## C2 Ga1 Ta1 in P63mc
RPBE results
average electron effective mass: 0.59 m_0

## Mo2S3Se in P3m1, -2% uniaxial strain along [0001]
GLLB-SC results
remark: doubtful
average electron effective mass: 0.57 m_0

## La1 O6 Sc1 Sn1 Ti1 in F-43m
AM05 results
average electron effective mass: 0.90 m_0

## TiSiO4 in P2
PBEsol results
remark: doubtful
average electron effective mass: 5.19 m_0

## O4 Si1 Sn1 in P2, +2.4% (010) biaxial strain, out-of-plane dimension fixed
r²SCAN results
average electron effective mass: 0.50 m_0

## Al1 B5 N6 in P-62m, uniaxial strain ∥ [1-100]: +3%
r2SCAN+D3(BJ) results
remark: doubtful
average electron effective mass: 0.72 m_0

## BaPbTi2O6 in Pm, -1% biaxial strain in the (001) plane
PBEsol results
average electron effective mass: 0.72 m_0

## BaAl2HfO6 in P4/mmm, at 2.5 GPa
optB86b-vdW results
average electron effective mass: 0.55 m_0

## As4 S3 Se3, 2D slab, uniaxially strained by +1% along a shortest lattice vector
PBE results
average electron effective mass: 1.07 m_0

## In3 S2 Sb1 Se4 in Cm
PBEsol+D3(BJ) results
remark: doubtful
average electron effective mass: 0.12 m_0

## Au1 Na1 O8 Re2 in I-4, at 6 GPa
PBE results
average electron effective mass: 0.78 m_0

## Si7 Sn3 in R3m
r²SCAN results
remark: doubtful
average electron effective mass: 0.26 m_0

## Al2 N3 Y1 in Cmc21, uniaxial strain ∥ [010]: -2%
PBEsol results
average electron effective mass: 0.60 m_0

## Mo3 S3 Te5 W1 in Cm, [010], [001] shear strain component = +2.4%
r2SCAN+rVV10 results
average electron effective mass: 0.62 m_0

## O2 Ti1 in P3221, +2.4% (11-20) biaxial strain, out-of-plane dimension fixed
r²SCAN results
remark: doubtful
average electron effective mass: 1.13 m_0
expt.: unstrained O2 Ti1 (anatase, I41/amd): electron mass = 1 m_e (approximate)

## CaZrO2I2 in P4mm, at 1 GPa
LDA results
average electron effective mass: 0.68 m_0